{"formula": "RhSi thermal ALD recipe (dose 1: Rh(acac)3, dose 2: SiH2I2, substrate: Si-terminated MnP-type RhSi(011), cell axes b < a < c)", "case": "doses: 10 Pa for 2 s then 100 Pa for 10 s, with 5 s purges, acac: acetylacetonate", "xc": "a mean-field microkinetic model on RPBE//rev-vdW-DF2 (worse than guessing on published processes)", "remark": "this model missed its lab check; growth from the precursor alone may be false; the model has no sink for the precursor's carbon, so any that stays limits growth; some by-products' volatility is assumed; no growth of RhSi; that may be false, as this functional puts deposition too far uphill", "net areal density of Rh atoms added per cycle at 100 °C [atoms/nm²]": 0.00, "net areal density of Si atoms added per cycle at 100 °C [atoms/nm²]": 0.00, "net areal density of Rh atoms added per cycle at 200 °C [atoms/nm²]": 0.00, "net areal density of Si atoms added per cycle at 200 °C [atoms/nm²]": 0.00, "net areal density of Rh atoms added per cycle at 300 °C [atoms/nm²]": 0.00, "net areal density of Si atoms added per cycle at 300 °C [atoms/nm²]": 0.00}
{"formula": "thermal ALD recipe for Rh on Rh(111) (pulse order: Rh(EtCp)(chd), NH3, H2)", "case": "doses: 10 Pa for 2 s then 100 Pa for 10 s then 100 Pa for 10 s, with 5 s purges, chd: 1,3-cyclohexadiene", "xc": "a mean-field microkinetic model on optB88-vdW//rev-vdW-DF2 (worse than guessing on published processes)", "remark": "this model missed its lab check; the model has no sink for the precursor's carbon, so any that stays limits growth; no growth of Rh; that may be false, as this functional puts deposition too far uphill", "net areal density of Rh atoms added per cycle at 100 °C [atoms/nm²]": 0.00}